We ran DFT (PBE) on ZrTi3V2N6 [Pmm2] (remark: doubtful: it includes the strain energy of another functional's geometry) and found that its formation energy is -1.51 eV per atom. When SnSi5C3Ge3 [P3m1] is calculated with PET-MAD-S 1.6 (machine-learned potential), the formation energy is 0.20 eV per atom. We ran DFT (PBE) on HfNb2C3 [C2/m] (C2/m atomic arrangement with 39% mixed pairs) and found that its formation energy is -0.76 eV per atom. When BaCaNb2O6 [P4/mmm] is calculated with DFT (PBEsol) (remark: doubtful: it includes the strain energy of another functional's geometry), the formation energy is -2.82 eV per atom. We ran DFT (PBEsol) on HgZnSSe [P3m1] and found that its formation energy is -0.42 eV per atom. We ran DFT (r2SCAN) on Ti4In2SiO [P-3m1] and found that its formation energy is -0.82 eV per atom. When W3MoGeSi7 [Cm] is calculated with SevenNet-l3i5 (machine-learned potential), the formation energy is -0.34 eV per atom. We ran PET-OMat-S (machine-learned potential) on Sn3C2Ge [P3m1] (remark: doubtful: it includes the strain energy of another functional's geometry) and found that its formation energy is 0.72 eV per atom. When PbSrRu2O6 [Fm-3m] is calculated with DFT (PBEsol), the formation energy is -1.41 eV per atom. We ran DFT (PBE) on RuRhNi [P3m1] and found that its formation energy is 0.09 eV per atom. We ran PET-OMat-S (machine-learned potential) on CuNi4AlSe8 [F-43m] and found that its formation energy is -0.33 eV per atom. We ran DFT (LDA) on Ag6AlBi [Pmm2] and found that its formation energy is 0.00 eV per atom.